At the HSE06 on r2SCAN geometries level, the anti-phase boundary on the (110) plane in indium(III) phosphide (space group F-43m) (one fault every 28 Å, translated parallel to the plane from the ideal position, compressed 3% perpendicular to it at constant stress, mechanical work included) (remark: not checked against measurements) shows a calculated Eg without the fault of 1.374 eV.
According to ωB97M-V//ωB97X-D3(BJ), the O-atom transfer Ni(CO)3(g) + N2O(g) → NiO(CO)3(g) + N2(g) (remark: this method missed its lab check on activation energies; a far lower saddle may exist) has a ΔH‡(298 K) relative to separated reactants on the triplet surface of 200.6 kJ mol⁻¹.
At the r2SCAN+rVV10 level, O-covered Cu(100) at a coverage of 7.9 O atoms/nm², starting from the clean surface (lateral cell area of 1.01 nm²) shows an average Bader charge on added O atoms coordinated to 4 Cu of -1.05 e and a mean bonded O-Cu interatomic distance, added O attached to 4 Cu of 1.916 Å.
According to ωB97X-D3(BJ), gaseous SF5⁺ (singlet, cation of: sulfur pentafluoride) has a Hirshfeld charge on S of 0.79 e, a lowest F Hirshfeld atomic charge of 0.00 e and a most positive stockholder (Hirshfeld) charge of any F atom of 0.07 e.
According to CCSD(T)//ωB97X-D3(BJ), the gas-phase ion-pair formation e⁻ + VOCl3 → VOCl2⁺ + Cl⁻ + e⁻ (remark: not checked against measurements; some of this molecule's thresholds have a large triples correction) has an Eth (thermochemical, 0 K) of 9.62 eV.
According to HSE06, V_N-V_Ga in wurtzite gallium(III) nitride (space group P63mc) (charge +2, spin 1, about Cs symmetry, nucleus: Ga with 4 N at 1.92 to 1.95 Å, 1.92 Å from the atom with the most spin, mean of 2 alike) has a ⁶⁹Ga quadrupole coupling constant of -11.0 MHz, a ηQ of 0.24, a spin-up minus spin-down electron count in the atom's Voronoi cell of -0.005 electrons, a PAW-sphere s spin population of the atom of -0.006 electrons, a p contribution to the site's PAW-sphere spin magnetisation of -0.010 electrons and a d contribution to the site's PAW-sphere spin magnetisation of 0.009 electrons.
According to r2SCAN, antipolar orthorhombic (Pbca) ZrO2 with Gd on 12.5% of the cation sites, Ge on 6.25% of the cation sites and compensating vacancies on 3.12% of the O sites (stress-free, one quasi-random Zr26Gd4Ge2O62 cell) (remark: not checked against measurements; the polar phase is strongly distorted) has a total energy difference with respect to the polar Pca2_1 polymorph of 8.1 meV per formula unit.
At the r2SCAN on r2SCAN+rVV10 geometries level, intact adsorbed HNEt2 on bare Si(100) in the p(2×2) buckled-dimer reconstruction (areal coverage of 0.85 per square nanometer) shows a vacuum level (VL) shift due to the adsorbate, referenced to the adsorbate-free surface of -1.21 eV.